First-principles data

With RPBE, we obtain for an In dangling bond (backed by two As and two O) near the Al2O3/In-terminated InAs(001) interface (1.0 Å into the InAs from interface 1, the upper cation-terminated (001) face of InAs against Al2O3, total charge 0, reaction: In-H → bare In + H in a nearby bond) (remark: one path at one site in one model; the bonds that change differ from those named; HSE06 and r2SCAN have different tops; a lower spin state wasn't relaxed; not checked against measurements) a forward barrier of 1.27 eV and a reverse barrier of 1.32 eV.
Calculations on fluorine at the (11-23)[1-100] symmetric tilt grain boundary in hcp ruthenium (solute swapped for a Ru atom 1.0 Å from the plane of the boundary, one per 0.83 nm² of boundary area) with DFT-r2SCAN (remark: this method missed its lab check) yield a segregation energy from a substitutional site in bulk Ru (negative if bound) of -1.68 eV.